Computed values

With r2SCAN, we obtain for the Cu-Zn compound Cu₅Zn₃ in P4/mmm, no. 123 a states at the Fermi level of 0.25 per eV per atom.

Calculations on the silver magnesium gallium fluoride AgMgGaF₆ in P3̄1c, no. 163 with HSE06 yield a theoretical least direct gap of 4.56 eV and a theoretical band gap with spin-orbit coupling of 4.47 eV.

Calculations on MnNiPdGa in F-43m with r2SCAN yield a mean Bader basin volume (Mn) of 10.7 Å³, a mean Bader basin volume (Ni) of 13.1 Å³, a mean Bader basin volume (Pd) of 17.1 Å³ and a mean Bader basin volume (Ga) of 12.6 Å³.

Calculations on K2Cu2PuSe4 in C2/m with r2SCAN+rVV10 yield an electron mass (at 2° from a) of 2.2 m_e, an electron mass (along b) of 17 m_e and an electron mass (at 2° from the normal to the ab plane) of 35 m_e.

With r2SCAN+SOC, we obtain for Tl2Ag2PdO6 in C2/m a valence spin splitting of 0.00 meV, a valence spin splitting coefficient α of 0.00 eV Å, a conduction spin splitting of 0.00 meV and a conduction spin splitting coefficient α of 0.00 eV Å.

With HSE06, we obtain for the cesium potassium silver phosphide CsKAgP in P2₁/m, no. 11 a theoretical least direct gap of 1.74 eV and a theoretical band gap with spin-orbit coupling of 1.70 eV.

Calculations on Ba₃Pd₉SbP₂ in P3̄m1, no. 164 with r2SCAN yield a states at the Fermi level per eV per atom of its element (Ba 5d) of 0.34, a states at the Fermi level per eV per atom of its element (Pd 4d) of 0.43, a states at the Fermi level per eV per atom of its element (Sb 5s) of 0.017, a states at the Fermi level per eV per atom of its element (Sb 5p) of 0.60 and a states at the Fermi level per eV per atom of its element (P 3p) of 0.72.

Calculations on the strontium calcium tin nitride Sr₂CaSnN in P4/mmm, no. 123 with r2SCAN+rVV10 yield a width of hyperbolic range of 0.00 eV and a mean interband ε2 from 800 to 2500 nm of 9.6.

With r2SCAN+U, we obtain for Sr2MnIrO6 in I4/m a states at the Fermi level per eV per atom of its element (Sr 4d) of 0.062, a states at the Fermi level per eV per atom of its element (Mn 3d) of 0.083, a states at the Fermi level per eV per atom of its element (Ir 5d) of 2.14 and a states at the Fermi level per eV per atom of its element (O 2p) of 0.28.

With r2SCAN, we obtain for KAl(SO4)2 in C2/m an energy of formation of -2.06 eV per atom.

Calculations on LaCo₂GeB in I4mm, no. 107 with r2SCAN yield a nearest neighbours (Co–B) of 1.99 Å, a nearest neighbours (Co–Ge) of 2.30 Å and a nearest neighbours (La–Co) of 3.08 Å.

With r2SCAN+rVV10, we obtain for In(NH₃)F₃ in Aem2, no. 39 a mean electron mass of 0.54 electron masses.

With r2SCAN, we obtain for the La-Rh-In compound La₂Rh₂In₃ in C2/m, no. 12 a states at the Fermi level per eV per atom of its element (La 5d) of 0.71, a states at the Fermi level per eV per atom of its element (La 4f) of 0.085, a states at the Fermi level per eV per atom of its element (Rh 4d) of 0.49, a states at the Fermi level per eV per atom of its element (In 5s) of 0.047 and a states at the Fermi level per eV per atom of its element (In 5p) of 0.41.

With r2SCAN, we obtain for Pd9InSn2 in P4/mmm a permittivity at 633 nm (ε1) of -12 and a permittivity at 633 nm (ε2) of 34.

With r2SCAN, we obtain for the scandium cobalt antimonide Sc₁₂Co₆Sb in Im3̄, no. 204 a nearest neighbours (Co–Co) of 2.14 Å, a nearest neighbours (Sc–Co) of 2.44 Å and a nearest neighbours (Sc–Sb) of 3.22 Å.

With r2SCAN, we obtain for the Ba-Au compound BaAu₃ in R3̄m, no. 166 an absorption of a small sphere in water (400 to 700 nm) of 24 μm²/μm³ and an absorption of a small sphere in water (700 to 1350 nm) of 5.0 μm²/μm³.

With r2SCAN, we obtain for the Ta-Nb-Au compound Ta₂Nb₃Au in P4/mmm, no. 123 (remark: metallic, and in good metals electrons carry most of the heat) a bulk over shear modulus of 4.32, a longitudinal sound speed of 4.40 km/s, a transverse sound speed of 1.85 km/s, a mean sound speed of 2.09 km/s, a Debye temperature of 238 K and a minimum lattice thermal conductivity of 0.66 W/(m K).

Calculations on the Y-Au-In compound YAu₆In in Pmm2, no. 25 with r2SCAN yield a shear modulus of 18.7 GPa, a Young's modulus of 53.2 GPa, a Poisson ratio of 0.42, a density of 15.1 g/cm³, a hydrostatic bulk modulus of 117 GPa and a universal anisotropy index of 0.78.

With r2SCAN, we obtain for the strontium aluminum germanide Sr₃Al₂Ge₄ in C2/m, no. 12 a nearest neighbours (Al–Ge) of 2.52 Å, a nearest neighbours (Ge–Ge) of 2.64 Å and a nearest neighbours (Sr–Ge) of 3.08 Å.

With r2SCAN, we obtain for Ag3Au5 in Pmm2 a mean interband ε2 from 800 to 2500 nm of 20.

Calculations on the In-Sn-Bi compound In₅Sn₂Bi₄ in P2/m, no. 10 with r2SCAN+rVV10 yield a colour CIELAB (L*) of 89, a colour CIELAB (a*) of 0.00, a colour CIELAB (b*) of 1 and a colour CIELAB (C*) of 1.

With r2SCAN+rVV10, we obtain for K3Ce3PuSe8 in R-3m a site moments (Ce) of 0.83 μB and a site moments (Pu) of 4.58 μB.

Calculations on the Sr-Ca-Zn-Ga compound SrCa₂Zn₂Ga₂ in R3̄m, no. 166 with r2SCAN yield a colour CIELAB (L*) of 82, a colour CIELAB (a*) of -3, a colour CIELAB (b*) of 13 and a colour CIELAB (C*) of 13.

With HSE06, we obtain for K₂ScHBr₆ in P1̄, no. 2 a theoretical least direct gap of 4.52 eV and a theoretical band gap with spin-orbit coupling of 4.45 eV.

Calculations on CaCdP2O7 in P-1 with r2SCAN yield a theoretical least direct gap of 4.72 eV.

With HSE06, we obtain for the copper manganese aluminum selenide Cu₂MnAlSe₄ in I4̄, no. 82 a theoretical band gap of 0.00 eV.

Calculations on the calcium cobalt palladium silicide CaCoPdSi₂ in I4̄m2, no. 119 with r2SCAN yield an energy of formation of -0.65 eV per atom.

Calculations on the Sr-Rh-Ir compound Sr₂Rh₃Ir in R3̄m, no. 166 with r2SCAN yield a permittivity at 633 nm (ε1) of -15 and a permittivity at 633 nm (ε2) of 22.

Calculations on the francium potassium lanthanum iodide Fr₂KLaI₆ in Fm3̄m, no. 225 with r2SCAN+rVV10 yield an electron density of states mass of 23 m_e, an effective density of conduction states at 300 K of 2.7e+21 per cm³, a distance to the next conduction band of 0.04 eV, a hole mass of 1.7 m_e, a hole density of states mass of 6.5 m_e and an effective density of valence states at 300 K of 4.2e+20 per cm³.

Calculations on SbICl8 in P41 with r2SCAN+rVV10 yield an electrons per atom (filled shells, Sb 5s) of 1.3, a band centre from the valence band top (filled shells, Sb 5s) of -10.47 eV, an electrons per atom (filled shells, Sb 5p) of 2.2, an electrons per atom (filled shells, I 5p) of 3.9, an electrons per atom (filled shells, Cl 3p) of 5.3 and a band centre from the valence band top (filled shells, Cl 3p) of -1.87 eV.

With r2SCAN, we obtain for the aluminum rhodium fluoride AlRhF₆ in R3̄, no. 148 a volume of 11.1 Å³ per atom.

Calculations on the barium yttrium selenide BaYSe₂ in R3̄m, no. 166 with r2SCAN+rVV10 yield a shear modulus of 35.7 GPa, a Young's modulus of 89.6 GPa, a Poisson ratio of 0.25, a density of 5.57 g/cm³, a hydrostatic bulk modulus of 60.8 GPa and a universal anisotropy index of 1.6.